Calculated properties

crystal  space group  theory  density of states within about 0.4 eV of the Fermi level [states/eV per atom]
tetragonal ZrNb11Mo20  I4/mmm  GGA-PBEsol  0.580